conversion of adsorbed CH<sub>3</sub>CO and adsorbed oxygen into adsorbed CH<sub>2</sub>CO and adsorbed OH on Ir(111)
functional: optB88-vdW//rev-vdW-DF2
remark: not checked against measurements
reaction energy (each species adsorbed separately): 0.58 eV

saddle point for C migration into the Mo(110) surface, C coverage 1.8 atoms/nm², between the most stable subsurface sites at depths of up to 2.15 Å and 2.15–4.3 Å
functional: rev-vdW-DF2
vibrational frequency of C in the fixed host (lower of two modes across the path): 651 cm⁻¹
vibrational frequency of C in the fixed host (higher of two modes across the path): 666 cm⁻¹

(20-23)[1-210] symmetric tilt grain boundary in hcp Os
functional: DFT-r2SCAN
remark: not checked against measurements
work of separation to the crystal's plain, relaxed faces: 5.49 J/m²
work of cleaving the perfect crystal on the boundary's planes: 7.74 J/m²

tetragonal (P42/nmc) ZrO<sub>2</sub>:Sr with Sr at a cation-site fraction of 3.12% and compensating V_O at an O-site fraction of 1.56%, in-plane lattice fixed to the polar phase's (111) plane at +3% biaxial strain, most stable orientation of this phase, one Zr<sub>31</sub>SrO<sub>63</sub> special quasirandom structure
functional: r²SCAN+rVV10
remark: not checked against measurements; the tetragonal cell is distorted, and is tetragonal only on average
shortest edge of the pseudocubic cell: 5.166 Å
middle edge of the pseudocubic cell: 5.176 Å
longest edge of the pseudocubic cell: 5.246 Å

fourth transition state in the aqueous cleavage of the Si-O bond of Si(OSi(OH)3)2F-OSi(OH)3 (a cluster model of SiO2) by water (helped by H3PO4), 3 further explicit waters, etchant at 1 mol/L, associative path; at this point: Si-O breaks
functional: ωB97M-V/SMD//B3LYP-D4
Si-O Wiberg bond order (bond to the leaving group): 0.21
intrinsic atomic orbital charge on the central Si: 1.96 e
intrinsic atomic orbital charge on the leaving O: -0.87 e

crystalline Mo<sub>2</sub>Cl<sub>10</sub>, 4 formula units per primitive unit cell of the Pnma molecular crystal
functional: r²SCAN-D4//rev-vdW-DF2
remark: the same calculation in rev-vdW-DF2 missed its lab check on differences between like compounds; melting and decomposition are ignored; the crystal's vibrations may need more k-points; the crystal's electronic state is unsure
log10 of the vapor pressure in Pa (25 °C): 1.4
log10 of the vapor pressure in Pa (50 °C): 2.4
log10 of the vapor pressure in Pa (100 °C): 4.1
log10 of the vapor pressure in Pa (150 °C): 5.4
sublimation temperature at a vapor pressure of 1 Torr: 315 K

gas-phase dissociative ionization e⁻ + MoCpH(CO)2 → MoH(CO)2⁺ + Cp + 2 e⁻
functional: r²SCAN-D4//ωB97X-D3(BJ)
remark: not checked against measurements; a ground state's spin is unsure
thermochemical threshold energy at 0 K: 11.74 eV

isolated neutral Si–As atom pair, lowest-energy state found, with respect to the isolated atoms
functional: scalar-relativistic PBE0
remark: not checked against measurements
interaction energy (0.5 Å apart): 927.6 eV
interaction energy (0.6 Å apart): 530.4 eV
interaction energy (0.7 Å apart): 303.1 eV
interaction energy (0.8 Å apart): 181.5 eV
interaction energy (0.9 Å apart): 114.3 eV
interaction energy (1 Å apart): 74.55 eV

C<sub>2</sub>H<sub>4</sub>(ads) on CH-precovered Ru(0001) with a CH areal density of 9.8 × 10^14 cm⁻², slab cell with a surface area of 1.02 nm²
functional: r²SCAN+rVV10//rev-vdW-DF2
remark: the same calculation in rev-vdW-DF2 missed its lab check on clean surfaces
adsorption energy (negative if bound): -1.32 eV
change in adsorption energy from the clean surface (positive if weaker): 0.40 eV

cyclo[C(CHCH<sub>3</sub>)CHCHCHCH]* on Si-terminated IrSi(011) (lattice axes b < a < c)
functional: optB88-vdW//rev-vdW-DF2
remark: the same calculation in rev-vdW-DF2 missed its lab check on binding energies
harmonic free energy of adsorption at 10 Pa (200 °C): -0.67 eV
harmonic free energy of adsorption at 10 Pa (300 °C): -0.37 eV
harmonic free energy of adsorption at 10 Pa (400 °C): -0.06 eV

vacuum-separated HfO<sub>2</sub> (010) slab containing 6 cation layers and constructed from the monoclinic structure (space group P21/c), after adsorption of 1 H<sub>2</sub>O per 26 Å² on each of the two surfaces
functional: r²SCAN+rVV10
remark: not checked against measurements; sensitive to the arrangement of H
effective coordination number in cation layer 1 (counted from the face with the higher vacuum level): 6.2
effective coordination number in cation layer 2 (counted from the face with the higher vacuum level): 6.7
effective coordination number in cation layer 3 (counted from the face with the higher vacuum level): 6.8
effective coordination number in cation layer 4 (counted from the face with the higher vacuum level): 6.8
effective coordination number in cation layer 5 (counted from the face with the higher vacuum level): 6.7
effective coordination number in cation layer 6 (counted from the face with the higher vacuum level): 6.2

gas-phase reaction MoMe6 + H2O → MoMe5(OH) + CH4
functional: r²SCAN-D4//PBE0-D3(BJ)
remark: not checked against measurements; the barrier from the reactants' complex may be much higher
activation enthalpy at 298 K (one step, from separated reactants): 37.7 kJ/mol

gas-phase dissociative electron attachment e⁻ + InCl3(NMe3) → InCl2(NMe3) + Cl⁻
functional: ωB97M-V//ωB97X-D3(BJ)
remark: not checked against measurements
thermochemical threshold energy at 0 K: 0.53 eV

gaseous Rh(Me-amd)(cod), name: (1,5-cyclooctadiene)(N,N'-dimethylacetamidinato)rhodium
functional: ωB97M-V//ωB97X-D3(BJ)
Rh 4d share of the orbital emptied by vertical ionization: 81 %
Rh 5s share of the orbital emptied by vertical ionization: 7 %
N 2p share of the orbital emptied by vertical ionization: 6 %
root-mean-square radius of the orbital emptied by vertical ionization: 1.3 Å

TiSi<sub>2</sub> (No. 70), cleavage fracture on (101) planes, C54-type structure, setting with b < a < c
functional: DFT-r2SCAN
remark: this method missed its lab check; leaves out plastic flow and lattice trapping
Griffith mode-I fracture toughness (lowest over the crack front's directions): 1.05 MPa m^0.5
Griffith mode-I fracture toughness (highest over the crack front's directions): 1.08 MPa m^0.5

freestanding (011)-oriented antipolar Pbca ZrO<sub>2</sub> thin film with a thickness of 5 cation layers, clean slab, indexed to a 10.1 × 5.3 × 5.1 Å bulk cell
functional: r²SCAN+rVV10
remark: not checked against measurements
surface stress along the cell's 7.32 Å edge (positive if tensile): 5.73 N/m
surface stress perpendicular to the cell's 7.32 Å edge (positive if tensile): -0.78 N/m
magnitude of the shear surface stress along the cell's 7.32 Å edge: 0.02 N/m